Compound & Space group & Case & Theory & Result \\
\hline
Dy2Tl & Pmmn & - & Meep, on r²SCAN & wire-grid extinction ratio (ER) at λ = 365 nm 27.8 dB; 365 nm transmittance as a wire-grid polarizer 65 % \\
BaTb2Te4 & Pnma & - & r2SCAN meta-GGA & aa component of the lattice thermal conductivity tensor at 300 K (BTE with r2SCAN force constants) 0.92 W/m·K; κ_lat,b (300 K, BTE, r2SCAN) 2.15 W/m·K; r2SCAN BTE lattice thermal conductivity along c at 300 K 1.15 W/m·K; mean free path above which phonons carry half of the heat at 300 K (Boltzmann transport, r²SCAN) 22.6 nm; direction-averaged phonon thermal conductivity of the isotopically pure crystal at 300 K from the Boltzmann transport equation with r2SCAN 1.42 W/m·K; four-phonon contribution to the total scattering rate of heat-carrying phonons at 300 K (BTE, r2SCAN) 8.2 % \\
Mg4ZnSe5 & R3m & - & HSE06 hybrid DFT & magnetization M 0.00 Bohr magnetons per atom \\
Y3ScO6 & R3 & - & r²SCAN+rVV10 & E_form -3.87 eV/atom \\
Y4Bi3Te & R-3m & - & rev-vdW-DF2 & crystallographic density Dx 7.55 g/cm³; energy above the lowest-energy combination of other phases 11 meV per atom; DOS(EF) 0.27 per eV per atom \\
Y3GaO6 & Cmc2_1 & - & r²SCAN+rVV10 & cell volume per atom 13.2 Å^3/atom \\
PbTaS2 & P63/mmc & - & r2SCAN meta-GGA & width of the energy window where the principal components of Re ε differ in sign 0.31 eV; CIELAB chroma C*ab 1; CIELAB L* 67.1; a* 0.00; CIELAB b* -1; lowest plasma energy ħω_p over all polarisations 2.90 eV \\
YIrSi (101) & Pnma & - & r2SCAN meta-GGA & surface energy 1.31 J/m² \\
CaB2C2 & I4/mcm & - & AMSET (on HSE06's bands) & electron mobility (μe) in the PD 251.3 cm² V⁻¹ s⁻¹; photodiode hole mobility μh 258.9 cm² V⁻¹ s⁻¹ \\
MgSc2Te4 & C2/m & temperature: 300, mass of: Mg, mass: 72.6 & Boltzmann equation in the hybrid HSE06, with Mg's mass set to 72.6 & average lattice thermal conductivity at 300 K from the Boltzmann transport equation (HSE06, mass of one element changed) 2.28 W/m·K; lattice thermal conductivity along the most conductive direction at 300 K from the Boltzmann transport equation (HSE06, atomic mass of one element changed) 2.88 W/m·K; smallest principal value of the HSE06 BTE lattice thermal conductivity tensor at 300 K with the mass of one element artificially altered 1.81 W/m·K; ratio of maximum to minimum directional lattice thermal conductivity at 300 K from the Boltzmann transport equation with HSE06 and a modified atomic mass for one element 1.59; directionally averaged lattice thermal conductivity of the isotopically pure crystal at 300 K from the Boltzmann transport equation using HSE06, with an altered atomic mass for one element 2.31 W/m·K; average phonon linewidth-to-frequency ratio at 300 K from the HSE06 Boltzmann transport equation with the mass of one element altered 2.09 % \\
Ca3CdO4 & Cmmm & - & r²SCANh & calculated minimum direct energy gap 4.41 eV; crystallographic density Dx 4.57 g/cm³; energy above the lowest-energy combination of other phases 1 meV per atom \\
Nb2Co3Ga & P6_3/mmc & - & r2SCAN meta-GGA & largest site-resolved magnetic moment 1.90 Bohr magnetons; saturation magnetisation μ_0M_s 0.91 T; magnitude of the spin polarization at the Fermi level 10 %; energy gain of the FM state over the most stable alternative spin configuration 36 meV per magnetic atom \\